First-principles data

1. RuAl (Pm-3m), Zn diffusion via vacancies, Al-site substitutional–vacancy pair, vacancy also on the Al site: PBEsol on r²SCAN geometries (remark: not checked against measurements; a structure wasn't relaxed in its final electronic state; an upper bound; activation energies built on it missed their lab check) activation energy for migration in three dimensions 3.33 eV, highest transition-state energy among the impurity hops, referenced to the ground-state impurity–vacancy complex 3.30 eV
2. diamond (C), Ge_i migration, path: the lowest for long-range travel, charge 0: GGA-PBEsol (remark: a change of spin could lower the barrier) migration energy barrier 7.27 eV
3. ZrN (Fm-3m), Cu_i migration: HSE06 on r²SCAN geometries (remark: not checked against measurements; a hybrid on so coarse a k-mesh is unreliable in a metal) activation energy for migration in three dimensions 1.01 eV
4. Al3Zr (I4/mmm), aluminum–zirconium divacancy, D0_23 structure: RPBE (remark: the same calculation in r2SCAN missed its lab check on diffusion in compounds; a lower path may exist) migration barrier in the basal plane 2.05 eV, basal-plane diffusion activation energy Q, E_f + Em, stoichiometric composition at 300 °C 4.76 eV, migration energy in the basal plane, referenced to the lowest-energy metastable state on the migration path 1.95 eV, migration barrier along c 2.70 eV, activation energy for diffusion along c (formation + migration), stoichiometric crystal at 300 °C 5.41 eV, migration barrier along the c axis relative to the lowest metastable state on the path 2.38 eV
5. atomic silicon adsorbed on the Si-terminated (110) surface of Pt2Si in the I4/mmm structure, unreconstructed surface, lowest-energy termination: r²SCAN (remark: this method missed its lab check on pure metals' adatoms) migration barrier along [-110] 0.12 eV, Arrhenius activation energy for diffusion (formation + migration) in direction [-110], stoichiometric material at 300 °C 1.84 eV, migration energy barrier transverse to [-110] 0.25 eV, diffusion activation energy Q = E_f + Em across [-110], stoichiometric crystal at 300 °C 1.96 eV
6. Al adatom on Al/Cu-terminated D513 Cu2Al3(10-10), unreconstructed surface, lowest-energy termination: RPBE (remark: the same calculation in r2SCAN missed its lab check on pure metals' adatoms; this ideal face wouldn't be stable in equilibrium) migration barrier along [010] 0.96 eV, migration energy barrier transverse to [010] 0.50 eV
7. TiSi (Pnma), Ti_Si–V_Si defect complex: GGA-PBEsol (remark: the same calculation in r2SCAN missed its lab check on diffusion in compounds) migration energy along the b axis 1.39 eV, E_f + Em for diffusion along [010], stoichiometric crystal at 300 °C 6.24 eV
8. diffusion of the Al interstitial or interstitialcy in bulk diamond-cubic Si, in the +1 charge state: HSE (remark: not checked against measurements; no finite-size charge correction; not relaxed in its magnetic state) activation energy for migration 1.22 eV
9. diffusion of the Ru self-interstitial along the coincidence interface of RuAl(110) with Ti(0001), matched at 10:18 surface cells, rotated by 5.3°, Ti strained by -2.2% and -4.2%: GGA-PBEsol (remark: the same calculation in r2SCAN missed its lab check; an idealized interface) migration barrier along [001] 1.48 eV, migration barrier along [1-10] 1.48 eV, lowest-direction migration energy relative to bulk 1.41 eV, migration barrier in the easiest direction minus the bulk's, plus the segregation energy -3.52 eV
10. Al, N_i migration, path: the lowest for long-range travel: r²SCAN migration energy barrier 1.05 eV
11. InP, Cu_i migration, path: the lowest for long-range travel, charge +1: r²SCAN migration energy barrier 0.75 eV
12. HfN (Fm-3m), Co diffusion via vacancies, Hf-site substitutional–vacancy pair, vacancy also on the Hf site: r²SCAN (remark: not checked against measurements; activation energies built on it missed their lab check) activation energy for migration in three dimensions 3.37 eV, highest transition-state energy among the impurity hops, referenced to the ground-state impurity–vacancy complex 3.37 eV
13. diffusion of the Ni self-interstitial along the coincidence interface of NiAl(110) with Ru(0001), matched at 8:15 surface cells, rotated by 30°, Ru strained by -0.2% and -2.2%: GGA-PBEsol (remark: the same calculation in r2SCAN missed its lab check; an idealized interface; a path might leave an antisite behind) migration barrier along [001] 1.10 eV
14. hcp Co (P63/mmc), diffusion of the Si_Co-V_Co complex, path: the lowest for long-range travel within one plane: RPBE migration energy barrier 0.68 eV
15. Zr vacancy on Si-terminated C49 ZrSi2(021), surface reconstruction not considered: RPBE (remark: the same calculation in r2SCAN missed its lab check on pure metals' adatoms; its lowest form is Si vacancy plus Si on Zr's site; a lower path may exist; a lower form of the defect may exist; may not be converged with the cell's size; another, rearranged cut of this plane is lower; this ideal face wouldn't be stable in equilibrium) migration barrier along [100] 2.91 eV, Arrhenius activation energy for diffusion (formation + migration) in direction [100], stoichiometric material at 300 °C 3.54 eV, Em along [100] (from the lowest metastable state on the path) 2.26 eV, relative saddle energy (path ∥ [100], unreconstructed defect taken as zero) 2.46 eV
16. diffusion of the Cu vacancy along the (112)[1-10] symmetric tilt grain boundary in θ-CuAl2: RPBE (remark: not checked against measurements) migration barrier along [1-10] 1.21 eV, migration barrier along [11-1] 1.21 eV, lowest-direction migration energy relative to bulk 0.55 eV, migration barrier in the easiest direction minus the bulk's, plus the segregation energy -0.14 eV
17. C54-TiSi2, diffusion of the Cr_Ti-V_Ti complex, path: the lowest for long-range travel along one line: GGA-PBEsol (remark: not checked against measurements) migration energy barrier 4.01 eV
18. diffusion of the W vacancy in bulk C11b WSi2: RPBE (remark: not checked against measurements) activation energy for migration 5.74 eV
19. fcc Ir (Fm-3m), Ga migration by the vacancy mechanism, path: the lowest for long-range travel, on Ir's site, paired with a vacancy of Ir: RPBE migration energy barrier 2.30 eV
20. PdSi (Pnma), Si self-interstitial (Si_i): GGA-PBEsol (remark: the same calculation in r2SCAN missed its lab check on diffusion in compounds; its lowest form is Si on Pd's site plus Pd interstitial; a lower path may exist) migration barrier along the a axis 1.03 eV, sum of defect formation energy and migration barrier along a, stoichiometric crystal at 300 °C 3.68 eV, migration barrier along the a axis relative to the lowest metastable state on the path 0.45 eV
21. TaB2 (P6/mmm), Cu_i migration: r²SCAN (remark: not checked against measurements; the ideal crystal is unstable in this method) activation energy for migration in three dimensions 3.50 eV, highest saddle-point energy along the Cu diffusion path relative to bulk Cu 9.34 eV, true interstitial energy above the ground-state configuration on a host lattice site 3.18 eV, activation energy for migration as a true interstitial, with no stop on a host atom's site 0.32 eV
22. AlN, diffusion of the Sc_Al-V_Al complex, path: the lowest for long-range travel within one plane, charge -3: GGA-PBEsol (remark: not checked against measurements) migration energy barrier 2.30 eV
23. MgO, Ge_i migration, path: the lowest for long-range travel, charge +2: GGA-PBEsol (remark: not checked against measurements) migration energy barrier 1.55 eV, migration volume (positive if pressure raises the barrier) 3.7 Å3, lowest slope of migration energy vs. tensile biaxial strain in the (001) plane among hop orientations -249 meV/%, strain derivative of the migration barrier for biaxial strain in the (001) plane (tensile positive), maximum over orientations 49 meV/%, (∂Em/∂ε)_min over orientations, uniaxial stress along [110], tension positive -154 meV/%, upper limit over orientations of the slope of hopping barrier versus tensile strain, uniaxial loading along [110] 23 meV/%
24. NiSi (Pnma), Ga diffusion via vacancies, Si-site species + V_Si pair, cell setting with b < a < c: RPBE on r²SCAN geometries (remark: not checked against measurements; an upper bound; activation energies built on it missed their lab check) migration energy along [010] 1.37 eV, upper bound on the 3D migration barrier 1.50 eV, highest transition-state energy among the impurity hops, referenced to the ground-state impurity–vacancy complex 0.50 eV